Computed values

Calculations on trigonal WTaSe$_3$Te (No. 156) (+3% biaxial strain in the (0001) plane) with r2SCAN+rVV10 yield a volume of 23.8 Å^3/atom.